Calculated properties

hexagonal InPtSc in P-62m, #189 by r²SCAN -> bulk modulus B0 122 GPa